First-principles data

Calculations on a Fe$_2$Pd$_8$Sb(1 0 0) slab (C2/m) (6.7 Å film) with DFT-HSE06 (remark: doubtful: it includes the strain energy of another functional's geometry) yield a surface energy γ of 1.62 J/m². With DFT (LDA), we obtain for the (10-11) surface of TiNi6Ge6 (P6/mmm) (7.5 Å film) (remark: doubtful: it includes the strain energy of another functional's geometry) a surface energy γ of 1.66 J/m². Calculations on a HfPdIn(10$\bar{1}$0) slab (P$\bar{6}$2m) (6.6 Å film) with PET-OMAD-S (machine-learned potential) yield a surface energy γ of 1.73 J/m². With AM05, we obtain for a ScBiS$_2$(0 1 0) slab (C2/c) (3.6 Å film) (remark: doubtful: it includes the strain energy of another functional's geometry) a surface energy γ of 0.55 J/m². With r2SCAN+SOC, we obtain for a Ti$_4$CuGa$_5$(1 1 0) slab (P4/m) (8.8 Å film) (remark: doubtful: it includes the strain energy of another functional's geometry) a surface energy γ of 2.11 J/m². Calculations on an In$_2$Au$_2$Sn(0 1 0) slab (P2$_1$/m) (7.1 Å film) with BEEF-vdW (remark: doubtful: it includes the strain energy of another functional's geometry) yield a surface energy γ of 0.45 J/m². With PET-MAD-S 1.6 (machine-learned potential), we obtain for a CsAc$_2$F$_7$(1 0 0) slab (Cmmm) (7.8 Å film) a surface energy γ of 0.42 J/m². Calculations on an ordered Cd$_{0.5}$Hg$_{0.5}$S(11$\bar{2}$0) slab (P3m1) (10.4 Å film) with DFT (LDA) (remark: doubtful: it includes the strain energy of another functional's geometry) yield a surface energy γ of 0.41 J/m². Calculations on a SrPtZn(10$\bar{1}$0) slab (P$\bar{6}$2m) (6.3 Å film) with r2SCAN+SOC yield a surface energy γ of 0.90 J/m². With SG4, we obtain for a Pd$_2$Au$_8$Ag(0 0 1) slab (C2/m) (12.3 Å film) (remark: doubtful: it includes the strain energy of another functional's geometry) a surface energy γ of 1.52 J/m². Calculations on a Mg$_4$Sc$_3$Ag(1 1 0) slab (P4/mmm) (4.9 Å film) with SevenNet-l3i5 (machine-learned potential) yield a surface energy γ of 0.72 J/m². With SevenNet-0 (machine-learned potential), we obtain for a LuPb$_2$(1 1 0) slab (I4/mmm) (10.9 Å film) a surface energy γ of 0.33 J/m².